compound & symmetry & case & theory & remark & result & expt. \\
\hline
MgZnO$_{2}$ & Pmn2$_{1}$, #31 & - & GGA-PBE & - & volume 12 Å³/atom & - \\
MgCuO₂ & P3m1 & - & CHGNet 0.3.0 (machine-learned potential) & - & bulk modulus 101 GPa & - \\
Sn$_{2}$Ti$_{2}$S$_{7}$Se & P3m1, #156 & - & PET-OMat-S+D3(BJ) (machine-learned potential) & - & lowest optical phonon at the zone centre (negative if imaginary) -34.94 cm⁻¹ & - \\
SnWO5 & Cm & at 2.5 GPa & PBE0@PBE & - & calculated band gap 4.8 eV & - \\
Ti$_{3}$Ir$_{3}$GeSi$_{2}$ & P-62m, #189 & cell parameters taken from Ti$_{3}$Co$_{3}$GeSi$_{2}$ & LDA & - & density of states within about 0.2 eV of the Fermi level 0.551 states/eV per atom & - \\
K$_{2}$Tl$_{3}$FeO$_{4}$ & Ibam, #72 & - & PBE+U & - & lattice constant a 6.503 Å; lattice constant b 14.16 Å; lattice constant c 12.26 Å & - \\
RhCo & R-3m, #166 & - & PW91 & - & magnetic moment 1.1 μB/atom & - \\
MgCd$_{3}$Zn$_{2}$O$_{6}$ & P3m1, #156 & P3m1 atomic arrangement with 0% mixed pairs & GGA-PBE & - & volume 15 Å³/atom & - \\
WMoN$_{2}$ & P6$_{3}$/mmc, #194 & (0001) biaxial strain, ε$_{∥}$ = +3%, ε$_{⊥}$ = 0 & r²SCAN & - & mean distance to the nearest neighbour 2.195 Å; shortest distance from W to its first shell of neighbours 2.166 Å; longest distance from W to its first shell of neighbours 2.166 Å & - \\
TiWAl$_{4}$ & Amm2, #38 & - & r²SCAN & - & density of states within about 0.2 eV of the Fermi level 0.384 states/eV per atom & - \\
SnCdSeTe & R3m & - & rVV10 & without LO-TO splitting & highest zone-center phonon 125 cm-1 & - \\
Be$_{3}$CdS$_{2}$Te$_{2}$ & R3m, #160 & - & PBEsol+D3(BJ) & - & formation energy -0.5 eV/atom & - \\
B33 TiNi & Cmcm, #63 & - & r²SCAN & - & density 6.531 g/cm³; mean distance to the nearest neighbour 2.518 Å; lattice constant a 2.914 Å; lattice constant b 9.371 Å; lattice constant c 3.969 Å; mean distance from the Ti site to its 7 nearest neighbours 2.542 Å & TiNi (phase not stated): density = 6.45 g/cm³ (near-equiatomic alloy) \\
hexagonal WO$_{3}$ & P6/mmm, #191 & under uniaxial strain of +1% in the [11-20] direction & GLLB-SC & doubtful & electron effective mass 0.40 m_e & unstrained WO3 (P21/c): electron mass = 0.9 m_e (298 K, approximate value) \\
ZnSiN$_{2}$ & R3m, #160 & - & GW (G₀W₀@PBEsol) & - & calculated band gap 1.8 eV & - \\
ScAlN$_{2}$ & P4/mmm, #123 & -0.8% (110) biaxial strain & GGA-PBEsol & - & strain normal to the (110) plane 0.499 % & - \\
TiNiCuAl & P4mm & +2.4% biaxial strain in the (001) plane, other dimensions held & WC & - & density of states within about 0.2 eV of the Fermi level 0.847 states/eV per atom; mean Fermi velocity 3.438 10⁵ m/s; spin polarisation near the Fermi level 15.21 %; largest spin moment on one atom 0.279 μB & - \\
ZrMoN$_{2}$ & P-3m1, #164 & -4.5% (0001) biaxial strain & GGA-PBEsol & - & density of states within about 0.2 eV of the Fermi level 0.270 states/eV per atom & - \\
Sn$_{2}$SSe$_{2}$Te & P3m1, #156 & - & PBEsol+D3(BJ) & - & density of states within about 0.2 eV of the Fermi level 0.218 states/eV per atom & - \\
Ge$_{5}$Si$_{3}$ & R3m, #160 & - & B3LYP & - & calculated smallest direct gap 1.754 eV & - \\
YAl$_{2}$N$_{3}$ & C2/c, #15 & - & GGA-PBEsol & doubtful & electron effective mass 0.39 m_e & - \\
CdZnSnO4 & Pmma & +3% uniaxial strain along [001], other dimensions held & GGA-PBEsol & doubtful: the gap is so narrow that the bands may be inverted & hole mass (harmonic mean over directions) 2.886 m_e & - \\
rock-salt TiN & Fm-3m & +3.6% shear strain between [110] and [001] & GGA-PBE & without LO-TO splitting & highest zone-center phonon 510 cm-1 & - \\
tetragonal AgNbO$_{3}$ & - & -1% (001) biaxial strain & GGA-PBEsol & - & energy relative to the unstrained cell 2.993 meV/atom; mean in-plane stress, positive in tension -3.672 GPa & - \\